Computed values

When gaseous PbMe2 (name: dimethyllead) is calculated with ωB97M-V without VV10//ωB97X-D3(BJ), the total dipole moment is 0.63 D.

We ran PBEsol ΔSCF on r2SCAN+rVV10 geometries on a C atom (in a molecule with no bond to the surface; bonded to 2 H and 2 C; one of 2 alike) of intact adsorbed 3-hexyne on amorphous SiO2 surface with OH at an areal density of 4.1 nm⁻² (adsorbate coverage of 0.69 per nm²) (remark: its lab check passed, but had no case like this; one small patch, and a learned potential made the glass; the surface is metastable, as it has a lower form) and found that its C 1s binding energy (referenced to the vacuum level of the adsorbate-free surface, calibrated to one measured line) is 291.09 eV.

We ran PBEsol on cerium-doped Hf0.5Zr0.5O2 in the polar Pca2_1 phase, Ce on 6.25% of cation sites ((111) layer under equibiaxial strain of -3%, one Hf15Zr15Ce2O64 special quasi-random cell, domain-wall-free switching with interchange of spacer and polar sublayers) (remark: the same calculation in r2SCAN+rVV10 missed its lab check; real films switch at far lower fields) and found that its Ec (intrinsic, max. path slope, forward) is 7.1 MV/cm and its intrinsic coercive field from max. dE/dP along the path, backward switching is 7.8 MV/cm.

We ran HSE06 on r2SCAN+rVV10 geometries on polar orthorhombic HfO2 (space group Pca2₁) (coherent with the (111) plane of the polar phase at +3% biaxial strain, in its own most stable orientation) (remark: not checked against measurements) and found that its theoretical band gap Eg is 6.09 eV.

We ran CCSD(T)//ωB97X-D3(BJ) on the gas-phase electron-impact dissociative ionization e + Te(OH)2 → Te(OH)⁺ + OH + 2e (remark: not checked against measurements) and found that its 0 K thermochemical limit for the reaction is 11.48 eV.

When CrB-type NbB is calculated with RPBE + Boltzmann transport (remark: the same calculation in r2SCAN missed its lab check), the electron mean free path λ along a at 295 K, from the ρλ product and the phonon-limited resistivity is 14.7 nm, the phonon-limited electron mean free path at 295 K along the b axis, calculated as ρλ divided by the phonon-limited resistivity is 14.2 nm, the phonon-limited electron mean free path at 295 K along the c axis, calculated as ρλ divided by the phonon-limited resistivity is 14.7 nm, the λe along a (current-weighted, T = 295 K) is 16.1 nm, the current-weighted electron mean free path along the b axis at 295 K is 15.5 nm and the λe along c (current-weighted, T = 295 K) is 15.9 nm.

When CCHCHCHC on Si-terminated TaSi2(10-12) is calculated with optB88-vdW//rev-vdW-DF2 (remark: the same calculation in rev-vdW-DF2 missed its lab check), the reaction energy of formation from gaseous CH4 and gaseous H2 is 5.38 eV.

We ran HSE06-D3(BJ)//r2SCAN+rVV10 on the reaction O-H* + Hf(NMe2)4 → O-Hf(NMe2)3* + HNMe2 (Hf(NMe2)4 = tetrakis(dimethylamido)hafnium) at a full inhibitor layer of butanethiol (bound by BuSH + OH* → C4H9S* + H2O; 5.2 per nm²) on a-InGaZnO4 slab with 6.9 surface OH per nm² (supercell area of 1.16 nm²) (remark: not checked against measurements; from a constrained structure, not a true saddle; one patch of a glass that a learned potential made; the slab has a lower form) and found that its ETS relative to the separated reactants is 4.63 eV, its activation barrier from the adsorbed state is 5.36 eV and its ΔETS = ETS(with inhibitor) − ETS(without inhibitor), best site on each surface is 6.59 eV.

We ran rev-vdW-DF2 on TiHCpCl2 adsorbed on Al-terminated γ-TiAl(110) and found that its maximum C-C bond length within the adsorbate is 1.43 angstrom, its max. Ti-Cl bond length (adsorbate) is 2.58 angstrom and its d(Ti–H) in the adsorbate is 2.13 angstrom.

We ran DD-RSH-CAM on Sc on Al's site in wurtzite AlN (P63mc) and found that its luminescence band width at 300 K for capture of an electron by the defect with charge +1 is 0.63 eV.

We ran r2SCAN+rVV10 with PBEsol's Born charges and ε∞ on perovskite SrTiO3 ((110) film clamped to the lattice of SrMoO3, space group P1, pseudocubic axes a ≤ b, single domain at 0 K and fixed strain) (remark: this method missed its lab check; seems to include a switch that may be irreversible; the cell is polar, so this may be a frozen ferroelectric's response; its symmetry isn't settled; r2SCAN+rVV10 missed a lab check of how strain shifts anatase's soft mode; omits the quantum motion that keeps real SrTiO3 non-polar) and found that its through-thickness polarization induced by a 1 MV/cm field (polarity with the stronger response) is 23.25 μC/cm2 and its stored energy density U (E = 1 MV/cm, out of plane, softer polarity) is 6.87 J/cm³.

We ran ωB97M-V//ωB97X-D3(BJ) on gaseous WO2(OMe)⁻ (anion of: methoxodioxotungsten) and found that its ground-state multiplicity is 1.

We ran ωB97M-V without VV10//ωB97X-D3(BJ) on gaseous Et2S2 (name: diethyl disulfide) (remark: not checked against measurements) and found that its α_iso (static, electronic) is 14.2 Å³.

We ran HSE06 + Boltzmann transport with a constant relaxation time on TlCu2S2 (I4/mmm) (DFT-r2SCAN optimised crystal structure) (remark: the same calculation in r2SCAN missed its lab check on Hall coefficients for a constant mean free path; so anisotropic that a polycrystal's value can lie far from the mean) and found that its low-field ordinary Hall constant at 295 K for a field applied along the a direction (positive if hole-like) is 2.43 ×10⁻¹⁰ m³/C, its ordinary Hall coefficient R0 in the low-field limit (T = 295 K, H ∥ c, negative for electrons) is 2.43 ×10⁻¹⁰ m³/C and its directional mean of the ordinary Hall coefficient for ωcτ ≪ 1 at 295 K (RH < 0 for electrons) is 2.43 ×10⁻¹⁰ m³/C.

When interstitial F in amorphous In-Ga oxide (In:Ga = 2:1) (at a site where it rests at charge -1 as a fluoride ion, with F bonded to In at 2.12 Å, In at 2.29 Å, In at 2.38 Å, Fermi level at the conduction band minimum, against ½F2) is calculated with DD-PBE0 (remark: a learned potential made the glass; not checked against measurements; one site in one model), the ΔEf (charge -1) is -3.14 eV.

When the etch step (*Si)2SiCl2 + H2O(g) → (*Si)SiCl2(OH) + *SiH (H2O breaking the Si-Si back bond; once the site has reacted with 1 Cl2) on (2×1) Si(100) with one chlorine atom chemisorbed on each atom of the surface dimers (in-plane cell area of 1.18 nm²) is calculated with HSE06-D3(BJ)//r2SCAN+rVV10 (remark: r2SCAN+rVV10 missed its lab check on barriers; includes the strain of a crowded layer), the activation energy from the adsorbed state is 0.31 eV, the TS energy relative to isolated reactants is 0.16 eV, the back-reaction barrier is 1.58 eV and the overall barrier height (largest energy of any state relative to any preceding state) is 0.31 eV.

We ran r2SCAN+rVV10 on Sc-doped wurtzite AlN with Sc on 16.7% of cation sites ((0001) film, +3% epitaxial strain, one Al40Sc8N48 SQS supercell) and found that its mean Born effective charge of aluminum at right angles to the c axis is 2.59 e, its mean Z*33 of Al (3 ∥ c) is 2.79 e, its mean Born effective charge of scandium at right angles to the c axis is 2.93 e, its mean Z*33 of Sc (3 ∥ c) is 3.35 e, its mean Born effective charge of nitrogen at right angles to the c axis is -2.65 e and its mean Z*33 of N (3 ∥ c) is -2.88 e.

We ran B2GP-PLYP-D3(BJ)//ωB97X-D3(BJ) on the electron-impact fragmentation of RhF2(NH2) gas into the cation RhF(NH2)⁺ and the atomic anion F⁻ (remark: not checked against measurements; a ground state's spin is unsure; spin-contaminated) and found that its 0 K thermochemical limit for the reaction is 9.34 eV.

We ran r2SCAN+rVV10 on BuSH adsorbed on bare θ-TaN(0001), ending in Ta (coverage 1.12 per nm², reacted: split into C4H8 (on Ta), S (on Ta) and 2 × H (on Ta), 1 S-C, 1 C-H and 1 S-H bonds opened) (remark: this method missed its lab check; the surface is metastable, as it has a lower form; other products may be lower) and found that its reactive chemisorption energy, gas-phase reference (negative = exothermic) is -6.78 eV.

We ran ωB97M-V//ωB97X-D3(BJ) on the gas-phase dissociative electron attachment e⁻ + Ti(OEt) → Ti⁻ + OEt (remark: not checked against measurements; a ground state's spin is unsure; a structure keeps a stray imaginary mode) and found that its 0 K thermochemical limit for the reaction is 3.71 eV.

When a freestanding 1.14-nm-thick (100)-oriented thin film of Rh (Fm-3m) (6 monolayers) is calculated with RPBE on rescaled r2SCAN geometries, the N(EF) is 1.43 states/(eV atom).

We ran r2SCAN-D4//ωB97X-D3(BJ) on the gas-phase dissociative electron attachment e⁻ + W(vinyl)F5 → W(vinyl)F4⁻ (rearranged) + F (remark: not checked against measurements; a ground state's spin is unsure) and found that its 0 K thermochemical limit for the reaction is 2.22 eV.

When the reaction Ni(acac)2* → Ni(acac)* + acac* on Al/Ni-terminated NiAl(110) precovered with 12.2 Al per nm² (1.64 nm² cell, acac: acetylacetonate) is calculated with r2SCAN+rVV10//rev-vdW-DF2 (remark: the same calculation in rev-vdW-DF2 missed its lab check on clean surfaces' barriers; the barrier may be far too high, as the path may not begin at the reactant's lowest pose; the saddle has no imaginary mode on a rigid slab; the saddle is mainly another motion than the bond's breaking), the ETS − E(gas-phase reactant) is -3.41 eV.

When a C atom (in C2H5N; bonded to 2 H and N, and to Ru of the surface) of the adsorbed product of the step NMe2* → MeN=CH2* + H* (earlier: NMe2 is adsorbed alone) on pristine ruthenium (0001) substrate (adsorbate coverage of 0.99 per nm²) is calculated with PBEsol ΔSCF on r2SCAN+rVV10 geometries (remark: its lab check passed, but had no case like this; the product may have lower forms), the EB(C 1s) (EF = 0, calibrated to one experimental line) is 283.94 eV.

We ran LDA on La-doped wurtzite Al0.67Sc0.33N with La on 8.33% of cation sites (fully relaxed, single Al28Sc16La4N48 SQS) (remark: not checked against measurements) and found that its a-axis lattice constant is 3.308 angstrom and its c lattice parameter is 5.025 angstrom.

When the ligand-exchange pathway from ScCl3 + SiH2I2 to ScCl2I + SiH2ClI in the gas phase is calculated with transition-state theory with Eckart tunneling on r2SCAN-D4//ωB97X-D3(BJ) (remark: not checked against measurements), the log10(k∞/cm³ molecule⁻¹ s⁻¹) at 100 °C is -16.6, the log10(k∞/cm³ molecule⁻¹ s⁻¹) at 200 °C is -16.3, the log10(k∞/cm³ molecule⁻¹ s⁻¹) at 300 °C is -16.0 and the log10(k∞/cm³ molecule⁻¹ s⁻¹) at 400 °C is -15.8.

We ran scalar-relativistic Hartree-Fock on the P + V system (two neutral atoms in free space) (lowest state found, referenced to the free atoms) (remark: not checked against measurements) and found that its two-body interaction energy at 0.45 Å separation is 1007.7 eV, its two-body interaction energy at 0.5 Å separation is 754.9 eV, its two-body interaction energy at 0.6 Å separation is 451.6 eV, its two-body interaction energy at 0.7 Å separation is 288.9 eV, its two-body interaction energy at 0.8 Å separation is 183.0 eV and its two-body interaction energy at 0.9 Å separation is 113.0 eV.

We ran CCSD(T)//ωB97X-D3(BJ) on the gas-phase electron-impact dissociative ionization CHFBr + e⁻ → Br⁺ + CHF + 2e⁻ (remark: not checked against measurements) and found that its 0 K thermochemical limit for the reaction is 14.34 eV.

We ran LDA on Zn/Ti co-substituted wurtzite AlN with cation-site fractions of 12.5% Zn and 12.5% Ti (fully relaxed, one Al36Zn6Ti6N48 SQS, uniform switching through the layered hexagonal (P6_3/mmc) structure) (remark: the same calculation in r2SCAN+rVV10 missed its lab check; real films switch at far lower fields) and found that its Ec (intrinsic, max. path slope, forward) is 17.8 MV/cm and its intrinsic coercive field from max. dE/dP along the path, backward switching is 18.1 MV/cm.

We ran ωB97M-V//ωB97X-D3(BJ) on the gas-phase dissociative electron attachment e⁻ + Zn(tBu) → Zn + tBu⁻ (remark: not checked against measurements) and found that its 0 K thermochemical limit for the reaction is 0.34 eV.

We ran transition-state theory on HSE06-D3(BJ)//r2SCAN+rVV10 on bis(ethylcyclopentadienyl)ruthenium adsorbed on a full inhibitor layer of acetic acid (bound by AcOH + OH* → C2H3O2* + H2O; 4.1 per nm²), less one molecule per cell, on a-TiO2 slab with 4.1 surface OH per nm² (1.46 nm² slab cell, gas phase at 10 Pa) (remark: not checked against measurements; one patch of a glass that a learned potential made; with estimated vibrations) and found that its log10 θeq of the intact molecule at 250 °C, neglecting reactions is -2.9.

We ran r2SCAN ΔSCF on r2SCAN+rVV10 geometries on a C atom (in CO; bonded to O, and to 3 Pt of the surface) of the adsorbed product of the step Ru(dmbd)(CO)3 → Ru(dmbd)(CO)2* + CO* (dmbd = 2,3-dimethylbutadiene) on bare Pt(111) (coverage 0.94 per nm²) (remark: its lab check passed, but had no case like this; the program warned about the relaxation's electronic state; the product may have lower forms) and found that its EB(C 1s) (EF = 0, calibrated to one experimental line) is 285.77 eV.